HSE06 run on AuCoF6, sheet finished: calculated widest gap near the Fermi level = 3.563 eV, calculated gap between filled and empty levels = 3.563 eV, largest spin moment on one atom = 3.135 μB
HSE06 run on Cd8SeTe7 (P3m1, #156), selenium-site phosphorus (PSe), 1 in 4 finished: calculated widest gap near the Fermi level = 1.424 eV, calculated gap between filled and empty levels = 0.000 eV
PBEsol run on KGdS2 (R-3m, #166), (11-20) face, 8.1 Å film finished: net magnetic moment = 1.75 μB/atom
r²SCAN+D3(BJ) run on InGaSTe (P-3m1, #164), atomically thin sheet, 2 layers finished: cleavage energy = 0.30 J/m2
r²SCAN+rVV10 run on TiIrCoSi (F-43m, #216), titanium-site magnesium (MgTi), 25% Mg (remark: not the ground state) finished: calculated gap between filled and empty levels = 0.000 eV
HSE06 run on Fe4ZnGa (C2/m, #12), (110) face, 7.0 Å film (remark: doubtful: it includes the strain energy of another functional's geometry) finished: surface energy = 1.11 J/m2
HSE06 run on La3Pt2Ge4 (C2/m), Lu substituting for La (site 2 of 2), 16.7% Lu finished: density of states within about 0.4 eV of the Fermi level = 0.376 states/eV per atom
r²SCAN+rVV10 run on Na2LiRhH6 (P-3m1, #164), sodium-site calcium (CaNa), 1 in 6 (remark: doubtful) finished: net spin moment of the cell = 0.000 μB, largest spin moment on one atom = 0.000 μB
r²SCAN+SOC run on WNi6Ga (P4/mmm, #123), gallium-site indium (InGa), 1 in 4 finished: substitution energy = 0.92 eV
LDA run on Cd2SiGePAs3 (P1, #1) finished: mean electron effective mass = 0.04 m_e
r2SCAN run on Mg7In (Fm-3m, #225), indium-site lead (PbIn), 1 in 8 finished: density of states within about 0.4 eV of the Fermi level = 0.378 states/eV per atom
HSE06 run on Cd4S3Te (R3m, #160), (11-20) face, 4.2 Å film finished: mean distance to the nearest neighbour = 2.500 Å, distance between the film's outermost nuclei = 3.215 Å, shortest distance between two atoms = 2.457 Å